Simulation summary

Calculations on an ordered monolayer of the phosphonic acid C18H39O3P (R-PO(OH)2 → RPO3H* + H*, R = octadecyl, H* on a surface anion) on bare rutile SnO2(110) (molecules packed at 2.33 per nm², 1 to a cell) with optB88-vdW on rev-vdW-DF2 geometries (remark: not checked against measurements; sensitive to the slab's thickness; protons moved, so the layer isn't quite the equation's product) yield a reaction energy per molecule (from the uncoated surface and the gas, negative if favourable) of -5.78 eV.
With ωB97M(2)//PBE0-D3(BJ), we obtain for the gas-phase reaction SeF2 → SeF + F a bond dissociation enthalpy at 298 K of 349.0 kJ/mol.
Calculations on the reaction Mo(CO)6* → Mo(CO)5* + CO* on Mo(111) with rev-vdW-DF2 (remark: this method missed its lab check) yield an activation barrier from the adsorbed reactant of 0.09 eV and an energy of the transition state relative to the gas-phase reactant of -4.33 eV.
Calculations on Si-O cleavage in Si(OH)3-OPO(OH)2 (cluster model of PSG, etchant: H3PO4, solvent: water) (3 additional explicit waters, etchant concentration 1 mol/L, associative mechanism, alternative to the lowest-energy path located) with r²SCAN-D4/SMD//B3LYP-D4 (remark: this method missed its lab check) yield a Gibbs energy barrier at 25 °C (largest rise from the reactants or any minimum reached first) of 40.4 kJ/mol.
Calculations on an extra Mo atom in organosilicate glass (SiCOH) with two methyl groups to three Si (charge 0, mean over cells' lowest sites) with r²SCAN+rVV10 on r²SCAN geometries (remark: not checked against measurements; the glass is a bond-switching model) yield a solution energy (against bulk Mo) of 4.79 eV and a solution energy (against a free Mo atom) of -1.20 eV.
With r2SCAN, we obtain for H on O's site in wurtzite BeO [P63mc] (charge -1, H relaxed off the site, like an interstitial beside a vacancy) a distance from H to Be (the 5th nearest Be among the neighbors of H and of its starting site) of 2.93 Å and a stretching force constant between H and Be (the 5th nearest Be among the neighbors of H and of its starting site) of 0.1 eV/Å².
With LC-ωPBE-D3(BJ)/SMD//B3LYP-D4, we obtain for the Si-Si dimer bond cleavage step of silicon etching by aqueous HF2⁻ (modeled at SiF-Si in a cage of nine Si atoms cut from Si(100) and capped with H) (3 additional explicit H₂O, etchant at 1 mol L⁻¹, associative reaction path) (remark: this method missed its lab check) a Gibbs energy of the product complex relative to the separated reactants (25 °C) of -88.9 kJ/mol.
With transition-state theory on RPBE with rev-vdW-DF2's prefactor, we obtain for a single Si adatom on bare tetragonal W2N(001), of the β-Mo2N type (remark: the same calculation in r2SCAN+rVV10 missed its lab check on barriers; the surface is metastable, as it has a lower form) a rate per path of hopping in the easiest direction (25 °C) of 1.6e-14 s⁻¹, a rate per path of hopping in the easiest direction (100 °C) of 3.6e-09 s⁻¹, a rate per path of hopping in the easiest direction (250 °C) of 0.0045 s⁻¹ and a rate per path of hopping in the easiest direction (400 °C) of 11 s⁻¹.